Computed values

transition-state theory on HSE06-D3(BJ)//r2SCAN+rVV10 with a ωB97M-V cluster correction run on α-cristobalite SiO2(101) surface with 4.9 Si-CH3 groups per nm², etch step (*O)3Si(CH3) + HF(g) + NH3(g) → (*O)3SiF + CH4(g) + NH3(g) (HF replacing CH3, with NH3 as the proton's relay), 1.63 nm² supercell (remark: r2SCAN+rVV10 missed its lab check on barriers) finished: decadic logarithm of the barrier-crossing rate constant in s⁻¹ from the adsorbed state at 25 °C = -15.3, decadic logarithm of the barrier-crossing rate constant in s⁻¹ from the adsorbed state at 250 °C = -3.6, decadic logarithm of the barrier-crossing rate constant in s⁻¹ from the adsorbed state at 600 °C = 2.6
transition-state theory on r2SCAN+rVV10 run on Ge(100)-(2×1), with one OH and one H on each dimer, and every OH on the same side of the row, reaction O-H* + MgCp2 → O-Mg(C5H5)* + CpH (first ligand exchange), 1.28 nm² cell (remark: this method missed its lab check on barriers; a higher saddle may lie on the way) finished: log k (base 10, s⁻¹) referenced to the adsorbed state, T = 100 °C = 7.1, log k (base 10, s⁻¹) referenced to the adsorbed state, T = 200 °C = 7.9, log k (base 10, s⁻¹) referenced to the adsorbed state, T = 300 °C = 8.4, log k (base 10, s⁻¹) referenced to the adsorbed state, T = 400 °C = 8.8
transition-state theory on RPBE//r2SCAN+rVV10 run on NH2/NH-terminated β-Si3N4(0001) (6.0 NH2/nm², 6.0 NH/nm²), etch step (*N)2(*NH)SiCl + HF(g) → (*N)2SiClF···*NH2 (HF adding across the Si-N back bond (to *NH)), 1.50 nm² supercell (remark: r2SCAN+rVV10 missed its lab check on barriers; a higher saddle may lie on the way) finished: decadic logarithm of the barrier-crossing rate constant in s⁻¹ from the adsorbed state at 25 °C = -19.8, decadic logarithm of the barrier-crossing rate constant in s⁻¹ from the adsorbed state at 250 °C = -6.0, decadic logarithm of the barrier-crossing rate constant in s⁻¹ from the adsorbed state at 600 °C = 1.4